Calculated properties

Compound; Symmetry; Functional; DOS near E_F (about ±0.2 eV) [states/eV per atom]
Mg₂La; #227; optB88-vdW; 0.897